bond scission of adsorbed CHCHCHCCHC that gives CCHCHCCHC* and H* on rhodium (111) by optB88-vdW//rev-vdW-DF2 (remark: not checked against measurements) => surface reaction energy ΔE, each adsorbate in its own cell -0.22 eV
dissociation of adsorbed HCl into adsorbed Cl and H on Mo(110) with 10.7 preadsorbed O atoms per nm², 1.12 nm² cell by r2SCAN+rVV10//rev-vdW-DF2 (remark: not checked against measurements; an adsorbed state may be short-lived; the layer rearranges into a lower form than its reference; the layer has a lower arrangement that the search missed) => surface reaction energy ΔE, each adsorbate in its own cell -1.84 eV
reaction Ru(chd)(CO)2* → Ru(CO)2* + chd* on Al-terminated RuAl(100), chd: 1,3-cyclohexadiene by rev-vdW-DF2 (remark: this method puts whole depositions too far uphill) => surface reaction energy ΔE, each adsorbate in its own cell -0.31 eV
bare Pt(111), reaction MoCp2H2 → C10H11Mo* + H* (by C-H scission; MoCp2H2 = bis(cyclopentadienyl)dihydridomolybdenum), 1.07 nm² cell by r2SCAN+rVV10 (remark: not checked against measurements; its electronic state is in doubt) => reaction energy from the separated reactants to the adsorbed products -3.70 eV
otherwise H-covered Si(001)-2×1 with rebonded SB steps, reaction GeH3* + H* → GeH2* + H2(g) (elimination from an adsorbed fragment; the group's H leaves with the other site's H, and its Ge atom bonds to that site) at two neighbouring rebonded atoms at a step's foot (Si-GeH3 and Si-H), 4.73 nm² cell by HSE06-D3(BJ)//r2SCAN+rVV10 with a CCSD(T) cluster correction (remark: not checked against measurements) => reaction energy to the separated products 1.18 eV, surface reaction energy excluding product desorption 1.11 eV, E$_{des}$ of the gaseous product 0.07 eV
bond scission of adsorbed CH$_{3}$CH$_{2}$CH$_{2}$ that gives CH$_{3}$CH$_{2}$CH* and H* on ruthenium (0001) by rev-vdW-DF2 (remark: not checked against measurements) => surface reaction energy ΔE, each adsorbate in its own cell -0.47 eV
the reaction Co(cyclo[C(CHCH3)CHCHCHCH])(EtCp)* → Co(EtCp)* + cyclo[C(CHCH3)CHCHCHCH]* on Co(0001) by r2SCAN+rVV10//rev-vdW-DF2 (remark: this method puts whole depositions too far uphill; its magnetic state may differ from rev-vdW-DF2's) => surface reaction energy ΔE, each adsorbate in its own cell -0.45 eV
bare Cu(111), reaction phenol → C6H5O* + H* (by C-H scission), 0.88 nm² cell by optB88-vdW//r2SCAN+rVV10 (remark: not checked against measurements) => reaction energy from the separated reactants to the adsorbed products 0.17 eV
reaction Ir(EtCp)(chd)* → Ir(cyclo[C(CHCH3)CHCHCHCH])(chd)* + H* on Ir(211), chd: 1,3-cyclohexadiene by r2SCAN+rVV10//rev-vdW-DF2 (remark: this method puts whole depositions too far uphill) => surface reaction energy ΔE, each adsorbate in its own cell -1.29 eV
N(CH$_{3}$)$_{2}$(ad) → CH$_{3}$NCH$_{2}$(ad) + H(ad) on β-Mo$_{2}$N(001) (Mo/N-terminated) by rev-vdW-DF2 (remark: not checked against measurements) => surface reaction energy ΔE, each adsorbate in its own cell -0.66 eV
CH$_{3}$O* -> HCHO* + H* on δ-Ni$_{2}$Si(100) with Ni termination, in the b < a < c setting by RPBE//rev-vdW-DF2 (remark: not checked against measurements) => surface reaction energy ΔE, each adsorbate in its own cell 0.69 eV
elementary step CH$_{3}$NH* → CH$_{3}$* + NH* on NiAl(110) with mixed Al/Ni termination by optB88-vdW//rev-vdW-DF2 (remark: not checked against measurements) => surface reaction energy ΔE, each adsorbate in its own cell -0.02 eV
non-crystalline HfSiO$_{4}$, reaction Hf-O + H2O → Hf-OH + H-O of one molecule with one Hf-O bond, at one 1.98 Å bond picked as typical, with the attacked Hf bonded to 6 O, and the leaving O to 1 Si and 1 Hf at an angle of 134° to the bond by rev-vdW-DF2 on r2SCAN+rVV10 geometries (remark: the same calculation in r2SCAN+rVV10 missed its lab check on reaction energies; a learned potential made the glass; other bonds change too; the search is unsure in glasses with a metal; the attacked bond doesn't fully break) => energy change on reaction, starting from the free gas and the gas-free glass (negative when favoured) 0.06 eV
bond scission of adsorbed CH$_{2}$NH$_{2}$ that gives CHNH$_{2}$* and H* on nickel (111) by r2SCAN+rVV10//rev-vdW-DF2 (remark: not checked against measurements) => surface reaction energy ΔE, each adsorbate in its own cell -0.04 eV
reaction SiH4* + Cl* → SiH3* + HCl* on Mo/Si-terminated tetragonal MoSi2(110) by rev-vdW-DF2 (remark: not checked against measurements) => surface reaction energy ΔE, each adsorbate in its own cell 1.20 eV
amorphous SiC:H dielectric whose H atomic fraction is 42% (represented by Si$_{40}$C$_{44}$H$_{60}$), reaction Si-Si + NH3 → Si-NH2 + H-Si of one molecule with one Si-Si bond, at one 2.39 Å bond picked for a low product, with the attacked Si bonded to 1 H, 2 C and 1 Si, and the leaving Si to 2 C and 2 Si at angles of 95°, 115° and 130° to the bond by rev-vdW-DF2 on r2SCAN+rVV10 geometries (remark: the same calculation in r2SCAN+rVV10 missed its lab check on reaction energies; the glass is a bond-switching model) => energy change on reaction, starting from the free gas and the gas-free glass (negative when favoured) -0.27 eV
a-SiO$_{2}$ with a surface OH coverage of 4.1 per nm², reaction O-H* + BuCN → O-(BuCN·H)* (BuCN = pentanenitrile), 1.45 nm² cell by rev-vdW-DF2//r2SCAN+rVV10 (remark: not checked against measurements; one patch of a glass that a learned potential made; the slab has a lower form) => reaction energy from the separated reactants to the adsorbed products -0.38 eV
amorphous HfO2 with 6.7 OH per nm², reaction O-H* + Hf(MeCp)2Me(OMe) → O-Hf(MeCp)2Me* + MeOH (Hf(MeCp)2Me(OMe) = methoxo(methyl)bis(methylcyclopentadienyl)hafnium) at a full inhibitor layer of butanethiol (bound by BuSH + OH* → C4H9S* + H2O; 3.3 per nm²), 1.19 nm² cell by HSE06-D3(BJ)//r2SCAN+rVV10 (remark: not checked against measurements; a surface atom is drawn up, over an unknown barrier; one patch of a glass that a learned potential made) => reaction energy from the separated reactants to the adsorbed products 0.59 eV
TiF$_{4}$ + SiCl$_{3}$ → TiF$_{3}$ + SiCl$_{3}$F reaction with all species adsorbed on Si-terminated TiSi$_{2}$(111) in the C54 structure by rev-vdW-DF2 (remark: this method puts whole depositions too far uphill) => surface reaction energy ΔE, each adsorbate in its own cell 0.20 eV
a-TiO$_{2}$ with a surface OH coverage of 4.1 per nm², reaction O-H* + HfCl4 → O-HfCl3* + HCl at a full inhibitor layer of 3-hexyne (bound by hexyne + H* → C6H11*; 2.7 per nm²), less one molecule per cell,, 1.46 nm² cell by r2SCAN+rVV10 (remark: not checked against measurements; one patch of a glass that a learned potential made) => reaction energy from the separated reactants to the adsorbed products -1.27 eV
dissociation of adsorbed SiHCH3 into adsorbed SiCH3 and an adsorbed H atom on Si-terminated MnP-type RhSi(011) (axes b < a < c) by rev-vdW-DF2 (remark: not checked against measurements) => surface reaction energy ΔE, each adsorbate in its own cell 0.02 eV
reaction Al(C2H5)2(acac)* → Al(C2H5)(acac)* + C2H5* on Al/Ir-terminated IrAl(110), acac: acetylacetonate by optB88-vdW//rev-vdW-DF2 (remark: this method puts whole depositions too far uphill; a bond is so stretched that an adsorbate may be little more than its pieces) => surface reaction energy ΔE, each adsorbate in its own cell -0.81 eV
AlBr$_{2}$(ads) → AlBr(ads) + Br(ads) on Al-terminated γ-TiAl(110) by RPBE//rev-vdW-DF2 (remark: this method puts whole depositions too far uphill) => surface reaction energy ΔE, each adsorbate in its own cell 0.18 eV
clean W(110), reaction HfCl4 → HfCl3* + Cl* at a full inhibitor layer of diethyl disulfide (bound by Et2S2 → 2 C2H5S*; 2.7 per nm²), less one molecule per cell,, 1.48 nm² cell by r2SCAN+rVV10 (remark: not checked against measurements; the inhibitors move aside, over an unknown barrier) => reaction energy from the separated reactants to the adsorbed products -2.51 eV